Computed values

ordered Sn$_{0.25}$Si$_{0.25}$Ge$_{0.5}$ (P$\bar{4}$m2) by DFT-LDA -> enthalpy of mixing ΔH$_{mix}$ from the F$\bar{4}$3m end members SiGe and SnGe 38.97 meV atom⁻¹
ordered Sn$_{0.375}$Si$_{0.125}$Ge$_{0.5}$ (P$\bar{4}$3m) by PBE+SOC (remark: doubtful: it includes the strain energy of another functional's geometry) -> enthalpy of mixing ΔH$_{mix}$ from the F$\bar{4}$3m end members SiGe and SnGe 31.63 meV atom⁻¹